With ωB97M-V/SMD//B3LYP-D4, we obtain for the aqueous oxidation of the Ge-Si bond of GeH2(OH)-SiH3 (a cluster model of SiGe) by H2SO5 (3 further explicit waters, etchant at 1 mol/L, its parts already together, an alternative to the lowest path found, one-step oxidation) (remark: this method missed its lab check; ωB97M-V's barriers for Ge and SiGe are far above those from measured etch rates) an effective activation Gibbs energy at 25 °C (maximum rise above the lowest preceding minimum, reactants included) of 85.0 kJ/mol.
Calculations on a gold interstitial defect in orthorhombic Sb$_{2}$S$_{3}$ (with the pure elements as reservoirs) with r2SCAN+rVV10 with HSE06 band edges (remark: a lower state may be missing; not checked against measurements) yield a defect formation energy at mid-gap of 0.84 eV and a defect charge state q (E$_{F}$ at midgap) of 1 e.
Calculations on an aluminum interstitial defect in sinoite (Si$_{2}$N$_{2}$O) (in the lowest form on its migration path) with DFT (r2SCAN) (remark: not checked against measurements) yield a lowest principal elastic dipole moment at charge +3 and E$_{F}$ = E$_{v}$ (positive sign: defect expands the lattice) of -24.8 eV, a middle eigenvalue of the elastic dipole tensor, charge state +3, E$_{F}$ at the valence band maximum (positive for lattice expansion) of -21.8 eV and an elastic dipole tensor, max. principal value (q = +3, E$_{F}$ at VBM, > 0 for expansion) of -19.1 eV.
With DD-r2SCAN, we obtain for substitutional magnesium on the silicon site neighboring an oxygen vacancy in quartz (SiO$_{2}$) (P3$_{2}$21) (net spin 0 μB at charge 0 and 1 μB at charge -1, in a metastable form at charge 0) (remark: it has rearranged away from the named sites) a (-1/0) level relative to the valence band maximum of 5.84 eV and a (-1/0) level's depth below the conduction band minimum of 4.74 eV.
With r2SCAN+rVV10, we obtain for a surface Hf atom (bonded to 5 O and F, and to Br of the adsorbate; 3.2 Å below the adsorbate-free surface's top heavy atom) beside reacted HBr (split into Br (on Hf) and H (on O)) on amorphous HfO$_{2}$ surface at a coverage of 6.7 F atoms per nm² (coverage 0.84 per nm²) (remark: one small patch, and a learned potential made the glass; the surface is metastable, as it has a lower form; other products may be lower) a minimum Hf–O bond length of 2.05 Å, a longest Hf-O bond distance of 2.74 Å, an interatomic distance between bonded Hf and F atoms of 2.12 Å and a surface–adsorbate Hf–Br bond length of 2.62 Å.
With ωB97M-V//ωB97X-D3(BJ), we obtain for the gas-phase abstraction Rh(EtCp)(chd) + CH3 → Rh(cyclo[C(CH2CH2)CHCHCHCH])(chd) + CH4 (chd: 1,3-cyclohexadiene) (remark: this method missed its lab check on transition metals' reaction enthalpies) an enthalpy of reaction at 298 K of -16.9 kJ/mol, a reaction free energy ΔG at 100 °C and 1 bar of -16.5 kJ/mol, a reaction free energy ΔG at 200 °C and 1 bar of -16.4 kJ/mol, a reaction free energy ΔG at 300 °C and 1 bar of -16.3 kJ/mol and a reaction free energy ΔG at 400 °C and 1 bar of -16.2 kJ/mol.
Calculations on the reaction SiH$_{2}$I$_{2}$* → SiH$_{2}$I* + I* on Si-terminated TaSi$_{2}$(10$\bar{1}$2) precovered with 3.9 N(CH$_{3}$)$_{2}$ per nm² (1.53 nm² cell) with rev-vdW-DF2 (remark: this method missed its lab check on clean surfaces' barriers; the surface itself rearranges; the layer rearranges into a higher form than its reference, and a lower one may exist; an adsorbed state may be short-lived; only an estimate, as no saddle converged) yield an E$_{a}$,rev (from separately adsorbed products) of 1.55 eV.
Calculations on a Ga atom (bonded to 4 O and 1 H; to 5 O without the defect; 1.90 Å from the defect) at an O vacancy holding two H (charge 0; as two H on metals; the missing O was bonded to 3 Ga; nearest metals Ga at 2.0 Å, Ga at 2.1 Å, Ga at 2.5 Å, Ga at 3.4 Å and In at 3.5 Å) in amorphous In-Ga oxide (In:Ga = 1:5) with DFT (r2SCAN) (remark: not checked against measurements; a learned potential made the glass; with the core hole its sign may differ) yield a Ga 1s BE shift (initial state only) vs. mean Ga BE of the defect-free film of 0.60 eV and a defect-induced initial-state shift in the Ga 1s binding energy of the same atom of 0.30 eV.
With harmonic transition-state theory on rev-vdW-DF2, we obtain for the reaction HfF* + H* → Hf* + HF* on Hf/N-terminated HfN(100) (remark: this method missed its lab check on barriers; freeing the products takes more than this barrier; a lower minimum lies just before the saddle; only an estimate, as no saddle converged; a reactant or product has no intact minimum) a log10 of the forward rate constant in site⁻¹ s⁻¹ at 200 °C and unit coverages of -15.7, a log10 of the forward rate constant in site⁻¹ s⁻¹ at 300 °C and unit coverages of -10.8 and a log10 of the forward rate constant in site⁻¹ s⁻¹ at 400 °C and unit coverages of -7.3.
With DD-PBE0 on HSE06 geometries, we obtain for F on O's site next to a vacancy of O in ZrSiO4 (I41/amd) (charge 0, spin 1/2, about Cs symmetry, nucleus: Zr with 6 O at 2.11 to 2.27 Å and 1 F at 2.28 Å, 3.07 Å from the atom with the most spin) (remark: hardly checked against measurements for such a metal; this charge is never the stable one; the orbital term is left out, and may be large; the isotropic part lacks core polarization) an axial hyperfine parameter b of ⁹¹Zr (defined by A∥ = a + 2b) of -11.9 MHz.
With rev-vdW-DF2, we obtain for cleavage of SiH$_{2}$I$_{2}$* into SiH$_{2}$I* and I* on CsCl-structured RuSi(110) with Ru/Si termination and 12.3 preadsorbed O per nm² (0.97 nm² cell) (remark: this method missed its lab check on clean surfaces' barriers; the layer has a lower arrangement that the search missed; the surface itself rearranges; counts from the reactant's rearranged layer; the search may have missed a lower arrangement of the layer; may include a further rebuilding of the surface) a transition-state energy relative to the gas-phase reactant of 0.87 eV.
Calculations on a zinc interstitial defect in 4H-SiC (4H polytype, charge +2) with PBEsol (partly with r2SCAN force constants) + T-matrix (remark: not checked against measurements; the defect's scattering is probably a little low; a charged defect's resonance can depend on the cell's size) yield a lowest phonon resonance frequency (sharp or broad resonance) in the scattering phase shifts of 5.2 THz.